First-principles data

When Ru-site Ga in amorphous Ru70Ta30 (site-averaged) is calculated with r2SCAN meta-GGA (remark: not checked against measurements; a learned potential made the glass; sites were chosen for an easy hop of the host's atom), the vacancy binding energy, Eb, with a neighbouring Ru vacancy (positive if attractive) is 0.24 eV and the vacancy exchange barrier with a neighboring Ru vacancy is 0.21 eV.
When Ru-site B in amorphous Ru37Ta37N26 (site-averaged) is calculated with RPBE on r²SCAN geometries (remark: not checked against measurements; a learned potential made the glass; only 1 site gave a value; sites were chosen for an easy hop of the host's atom), the vacancy binding energy, Eb, with a neighbouring Ru vacancy (positive if attractive) is 0.52 eV and the difference in vacancy-mediated diffusion activation energy from Ru self-diffusion, taken as barrier difference less vacancy binding energy is -1.04 eV.
We ran RPBE on r²SCAN geometries on Ru-site Hf in amorphous Ru50Ta50 (site-averaged) (remark: not checked against measurements; a learned potential made the glass; only 1 site gave a value; sites were chosen for an easy hop of the host's atom) and found that its vacancy binding energy, Eb, with a neighbouring Ru vacancy (positive if attractive) is 0.13 eV.
When Zn on Ru's site in amorphous Ru50Zr50 (mean over sites) is calculated with RPBE on r²SCAN geometries (remark: not checked against measurements; a learned potential made the glass; some hops differ from the host atom's; sites were chosen for an easy hop of the host's atom), the vacancy binding energy, Eb, with a neighbouring Ru vacancy (positive if attractive) is -0.12 eV.
When Ru-site Ge in amorphous Ru72B28 (site-averaged) is calculated with r2SCAN meta-GGA (remark: not checked against measurements; a learned potential made the glass; some hops don't start from their lowest state; some hops differ from the host atom's; sites were chosen for an easy hop of the host's atom), the vacancy binding energy, Eb, with a neighbouring Ru vacancy (positive if attractive) is 0.37 eV.
We ran RPBE on r²SCAN geometries on Ru-site Au in amorphous Ru72B28 (site-averaged) (remark: not checked against measurements; a learned potential made the glass; some hops differ from the host atom's; sites were chosen for an easy hop of the host's atom) and found that its vacancy binding energy, Eb, with a neighbouring Ru vacancy (positive if attractive) is 0.40 eV.